At the r2SCAN+D3(BJ)-ATM level, the (100) surface of Ca3Ag2F8 in P2/m (13.3 Å film) shows an ionization energy of 5.71 eV.
According to DFT-r2SCAN, Cs2Po5 in C2/m, No. 12 has a lattice constant a of 12.30 Å, a lattice constant b of 9.870 Å, a lattice constant c of 6.173 Å, a density of 6.681 g/cm³, a mean distance to the nearest neighbour of 3.347 Å and a β of the conventional cell of 119.6 °.
According to DFT (LDA), a (110)-oriented HfTi2C3 surface in I4/mmm, No. 139 (13.3 Å film) has a work function of 4.37 eV.
At the PBEsol+DMFT level, Ti2CSn in C2/m shows a largest lasting moment of a d shell in the paramagnet of 0.089 μB, a largest instantaneous moment of a d shell of 1.574 μB and a mass enhancement of the quasiparticles of 1.129.
According to r2SCAN+D3(BJ), a (100)-oriented CuIn2AsS2 surface in I-4m2, No. 119 (4.1 Å film) has an electron affinity of 4.06 eV.
According to DFT (LDA), a neutral Pt vacancy (site 2 of 3) in Pt5Al in P4/mmm (54-atom cell, Al-rich) (remark: doubtful: it includes the strain energy of another functional's geometry) has a formation energy of 1.26 eV.
According to r2SCAN+D3(BJ), a neutral sulfur vacancy defect (site 4 of 4) in TaWV2S8 in P-6m2, No. 187 (36-atom cell) has a density of states within about 0.4 eV of the Fermi level of 0.286 states/eV per atom, a spin polarisation near the Fermi level of -32.06 %, a net spin moment of the cell of 7.557 μB and a largest spin moment on one atom of 0.988 μB.
According to DFT-r2SCAN, a (11-20)-oriented CaScB4 surface in P6/mmm, No. 191 (7.9 Å film) has a mean distance to the nearest neighbour of 1.992 Å, a distance between the film's outermost nuclei of 7.102 Å and a shortest distance between two atoms of 1.594 Å.
According to DFT (LDA), a (11-20)-oriented CsLiZrF6 surface in P312, No. 149 (5.5 Å film) has an ionization energy of 9.01 eV.
According to DFT-r2SCAN, Fe substituting for Ge in chalcopyrite CdGeP2 in I-42d (1 in 8) has a lattice constant a of 5.735 Å, a lattice constant c of 10.75 Å, a mean distance from the doped site to its 4 nearest neighbours of 2.156 Å and a change in volume per atom of -1.575 %.
At the DFT-PBEsol level, AuNi3Sn3 in Cm, No. 8 shows a density of states within about 0.2 eV of the Fermi level of 0.460 states/eV per atom, a shear modulus (Hill average) of 40.56 GPa, a Young's modulus (Hill average) of 109.4 GPa, a Poisson's ratio (Hill average) of 0.349, a longitudinal speed of sound in a polycrystal of 4.136 km/s and a transverse speed of sound in a polycrystal of 1.992 km/s.
According to DFT-PBEsol, neutral lithium on the technetium site in LiTcF6 in Fm-3m, No. 225 (32-atom cell) (remark: doubtful: the average over energy may be far from the value at the Fermi level itself, and can even change the other way) has a density of states within about 0.4 eV of the Fermi level of 1.205 states/eV per atom.
According to DFT-r2SCAN, a neutral titanium vacancy defect (site 2 of 3) in ordered Hf0.5Ti2.5N2 in P-1, No. 2 (30-atom cell, from the pure elements) has a formation energy of 3.05 eV.
According to AM05, neutral gallium on the phosphorus site (next to 4 In) in ordered In0.6Ga0.4P0.4Sb0.6 in Cm, No. 8 (30-atom cell) (remark: doubtful: the moment doesn't fit the electron count, so bands are partly filled on this k-mesh) has a net spin moment of the cell of 0.705 μB and a largest spin moment on one atom of 0.083 μB.
According to DFT-HSE06, the (110) surface of Sc5Ru4In in P4/mmm (9.1 Å film) (remark: doubtful: it includes the strain energy of another functional's geometry) has a surface energy of 1.89 J/m2.
According to DFT-r2SCAN, a (110)-oriented V4Mo4Cr surface in I4/mmm, No. 139 (6.4 Å film) has a density of states within about 0.2 eV of the Fermi level of 1.029 states/eV per atom.
At the SevenNet-0 (machine-learned potential) level, a (100)-oriented double perovskite Sr2IrCuO6 surface (8.0 Å film) (remark: not the ground state) shows a surface energy of 0.69 J/m2.
According to DFT-r2SCAN, Sn substituting for Al (site 1 of 2) in CaAl2O4 in P21/m (1 in 8) has a net spin moment of the cell of 1 μB and a largest spin moment on one atom of 0.172 μB.
According to MS-PBEl, a (110)-oriented film of LaScAgGa (about 13 Å thick, with Sn for the outermost Ga) has a work function of 3.07 eV.
At the DFT-HSE06 level, a (110)-oriented HfTaC2 surface in P4/nmm, No. 129 (4.5 Å film) shows a density of states within about 0.2 eV of the Fermi level of 0.236 states/eV per atom.
According to HSE12s, a (010)-oriented PtPdTeSe3 surface in Pc, No. 7 (18.0 Å film) has a work function of 4.83 eV.
According to DFT-r2SCAN, a (001)-oriented BaAg4As2 surface in P4_2/mnm, No. 136 (10.7 Å film) has a mean distance to the nearest neighbour of 2.732 Å, a distance between the film's outermost nuclei of 9.124 Å and a shortest distance between two atoms of 2.578 Å.
According to DFT-r2SCAN, neutral oxygen in an interstitial position in LiLuNiSn in F-43m, No. 216 (32-atom cell) has a largest shift of a host atom of 0.305 Å.
According to DFT-PBEsol, a (110)-oriented η-manganese(II) nitride surface (4.0 Å film) (remark: not the ground state) has a net magnetic moment of 1.15 μB/atom.
At the r2SCAN+SOC level, a (100)-oriented YTi2Ir2 surface in I4/mmm, No. 139 (6.3 Å film) shows a surface energy of 1.93 J/m2.
At the DFT-PBEsol level, a neutral chlorine vacancy defect (4-fold site) in potassium germanium chloride in P-1, No. 2 (30-atom cell) shows a net spin moment of the cell of 1 μB and a largest spin moment on one atom of 0.214 μB.
At the DFT-r2SCAN level, SrAg2Te2 in I4/mmm, No. 139 shows a volume of 27.9 Å³/atom.
According to DFT-HSE06, a phosphorus dopant on an antimony site in In3Ga3As5Sb in Pmm2, No. 25 (1 in 4) (remark: doubtful: it includes the strain energy of another functional's geometry) has a substitution energy of -0.48 eV.
According to DFT-r2SCAN, a (110)-oriented ScRhCoIn surface in F-43m, No. 216 (4.4 Å film) has a mean distance to the nearest neighbour of 2.481 Å, a distance between the film's outermost nuclei of 2.643 Å and a shortest distance between two atoms of 2.376 Å.
At the DFT-HSE06 level, a rhodium dopant on a phosphorus site (site 1 of 5) in beryllium diphosphide in C2/c, No. 15 (1 in 16) shows a substitution energy of 1.14 eV.
At the DFT-PBEsol level, a zinc dopant on a copper site (next to 4 As and 6 Cu) in CaCu4As2 in R-3m, No. 166 (1 in 16) shows a density of states within about 0.4 eV of the Fermi level of 0.203 states/eV per atom.
At the DFT-r2SCAN level, a hafnium dopant on a tungsten site in WRh3 in P6_3/mmc, No. 194 (1 in 6) (remark: doubtful) shows a substitution energy of -2.14 eV.